Computed values

gaseous RuCp(SiH3)(CO)2⁺, doublet, cation of: dicarbonyl(cyclopentadienyl)(silyl)ruthenium; ωB97X-D3(BJ); C-Ru-Si angle 80 degrees; Cp-Ru-Si angle 108 degrees